[r2SCAN+rVV10] m-ZrO2 (P21/c), polar-phase (011) in-plane lattice, ε∥ = +1%, this phase in its lowest-energy epitaxial orientation: mean Z* of Zr = 5.33 e, mean Z* of O = -2.66 e